First-principles data

crystal	space group	method	average on-site harmonic force constant for lanthanum [N/m]	average on-site harmonic force constant for oxygen [N/m]	average on-site harmonic force constant for tellurium [N/m]
orthorhombic La<sub>2</sub>OTe<sub>2</sub>	#72	r²SCAN+rVV10	118	99	76